Simulation summary

| Crystal | Space group | Theory | Remark | Result |
|---|---|---|---|---|
| Rb$_{3}$CmSb$_{2}$O$_{6}$ | P$\bar{3}$m1 | hybrid DFT (HSE06) | - | theoretical direct band gap 3.88 eV; theoretical band gap in the presence of spin-orbit coupling 3.23 eV |
| C$_{12}$H$_{15}$NO$_{4}$S | P$\bar{1}$ | hybrid DFT (HSE06) | - | theoretical direct band gap 4.36 eV; theoretical band gap in the presence of spin-orbit coupling 4.27 eV |
| C$_{6}$H$_{2}$Cl$_{3}$OTl | C2/c | hybrid DFT (HSE06) | - | theoretical direct band gap 3.40 eV; theoretical band gap in the presence of spin-orbit coupling 3.16 eV; theoretical direct gap E$_{g}$,dir with spin-orbit coupling included 3.20 eV |
| Sr$_{3}$BN$_{3}$ | P4/mmm | GW (G₀W₀@r2SCAN) | - | theoretical direct band gap 1.60 eV; quasi-particle pole strength at the valence band top 0.73; quasi-particle pole strength at the conduction band bottom 0.81; theoretical band gap in the presence of spin-orbit coupling 1.56 eV; theoretical direct gap E$_{g}$,dir with spin-orbit coupling included 1.58 eV |
| CaHfF$_{6}$ | Fm$\bar{3}$m | hybrid DFT (HSE06) | - | theoretical direct band gap 9.52 eV; theoretical band gap in the presence of spin-orbit coupling 9.52 eV; theoretical direct gap E$_{g}$,dir with spin-orbit coupling included 9.52 eV |
| CsNaCd3O4 | Cm | hybrid DFT (HSE06) | - | theoretical direct band gap 1.97 eV; theoretical band gap in the presence of spin-orbit coupling 1.97 eV |
| LiTl3Cl6 | P21/c | hybrid DFT (HSE06) | - | theoretical direct band gap 2.63 eV; theoretical band gap in the presence of spin-orbit coupling 2.51 eV; theoretical direct gap E$_{g}$,dir with spin-orbit coupling included 2.64 eV |
| TlLaTiO4 | P4/nmm | hybrid DFT (HSE06) | - | theoretical direct band gap 3.57 eV; theoretical band gap in the presence of spin-orbit coupling 3.36 eV; theoretical direct gap E$_{g}$,dir with spin-orbit coupling included 3.38 eV |
| Bi$_{6}$HfO$_{8}$(PO$_{4}$)$_{2}$ | C2 | hybrid DFT (HSE06) | - | theoretical direct band gap 4.11 eV; theoretical band gap in the presence of spin-orbit coupling 3.78 eV; theoretical direct gap E$_{g}$,dir with spin-orbit coupling included 3.81 eV |
| Ra2LuPaO6 | Fm-3m | hybrid DFT (HSE06) | - | theoretical direct band gap 5.43 eV; theoretical band gap in the presence of spin-orbit coupling 5.08 eV; theoretical direct gap E$_{g}$,dir with spin-orbit coupling included 5.15 eV |
| K2LiOCl | P4/mmm | hybrid DFT (HSE06) | - | theoretical direct band gap 3.96 eV; theoretical band gap in the presence of spin-orbit coupling 3.66 eV |
| RbPb2LaBr8 | P2/m | hybrid DFT (HSE06) | - | theoretical direct band gap 3.82 eV; theoretical band gap in the presence of spin-orbit coupling 3.25 eV; theoretical direct gap E$_{g}$,dir with spin-orbit coupling included 3.25 eV |
| Mn$_{2}$Sb$_{3}$O$_{6}$Cl | P2/c | r2SCAN+U+rVV10 | - | theoretical direct band gap 2.45 eV; theoretical band gap in the presence of spin-orbit coupling 2.44 eV |
| NaH$_{3}$As$_{2}$O$_{7}$ | C2/m | hybrid DFT (HSE06) | - | theoretical direct band gap 5.70 eV; theoretical band gap in the presence of spin-orbit coupling 5.52 eV |
| Cd$_{2}$(SeO$_{4}$)(OH)$_{2}$ | C2/c | hybrid DFT (HSE06) | - | theoretical direct band gap 4.01 eV; theoretical band gap in the presence of spin-orbit coupling 3.84 eV |
| UDy3K3S8 | R-3m, No. 166 | hybrid DFT (HSE06) | 4f levels left out | theoretical direct band gap 2.74 eV |
| Bi$_{2}$IrSe$_{4}$Cl | C2/m | r2SCAN+rVV10 | - | theoretical direct band gap 0.90 eV; theoretical band gap in the presence of spin-orbit coupling 0.56 eV |
| ordered BaSe$_{0.5}$S$_{0.5}$ | Pmmn | hybrid DFT (HSE06) | - | theoretical direct band gap 2.89 eV; theoretical band gap in the presence of spin-orbit coupling 2.79 eV |
| GdYScSbO$_{7}$ | Imma | hybrid DFT (HSE06) | - | theoretical direct band gap 4.94 eV; theoretical band gap in the presence of spin-orbit coupling 4.77 eV |
| Ba$_{6}$Si$_{2}$O | P2$_{1}$/c | DFT (r2SCAN) | - | theoretical direct band gap 0.15 eV |
| NaGeSe2 | P2/m | hybrid DFT (HSE06) | - | theoretical direct band gap 1.11 eV; theoretical band gap in the presence of spin-orbit coupling 1.09 eV |
| SrCeScO$_{4}$ | Cmc2$_{1}$ | r2SCAN+U | - | theoretical direct band gap 1.83 eV |
| BaEuAg2Se2F2 | P4mm | hybrid DFT (HSE06) | - | theoretical direct band gap 1.46 eV |
| FeV$_{2}$Se$_{4}$ | C2/m | hybrid DFT (HSE06) | - | theoretical direct band gap 1.18 eV |
| BiIn$_{2}$Se$_{4}$ | P4/nnc | hybrid DFT (HSE06) | - | theoretical direct band gap 2.46 eV; theoretical band gap in the presence of spin-orbit coupling 1.79 eV; theoretical direct gap E$_{g}$,dir with spin-orbit coupling included 2.02 eV |
| Cs$_{2}$AlBSe$_{4}$ | C2 | hybrid DFT (HSE06) | - | theoretical direct band gap 3.95 eV; theoretical band gap in the presence of spin-orbit coupling 3.66 eV |
| CsGaThS$_{4}$ | P2$_{1}$/m | hybrid DFT (HSE06) | - | theoretical direct band gap 3.28 eV; theoretical band gap in the presence of spin-orbit coupling 3.05 eV; theoretical direct gap E$_{g}$,dir with spin-orbit coupling included 3.28 eV |
| LaScF6 | Fm-3m | hybrid DFT (HSE06) | - | theoretical direct band gap 9.30 eV; theoretical band gap in the presence of spin-orbit coupling 9.24 eV |
| CsCoPdF$_{6}$ | Imma | hybrid DFT (HSE06) | - | theoretical direct band gap 1.94 eV |
| K$_{2}$Mn$_{2}$C$_{12}$O$_{12}$·2H$_{2}$O | P2$_{1}$/c | hybrid DFT (HSE06) | - | theoretical direct band gap 3.28 eV |
| Rb$_{3}$KAu$_{2}$Bi$_{2}$ | Pm | hybrid DFT (HSE06) | - | theoretical direct band gap 1.49 eV; theoretical band gap in the presence of spin-orbit coupling 1.33 eV; theoretical direct gap E$_{g}$,dir with spin-orbit coupling included 1.49 eV |
| Bi$_{2}$Sn$_{6}$Se$_{9}$ | Cmcm | hybrid DFT (HSE06) | - | theoretical direct band gap 0.35 eV |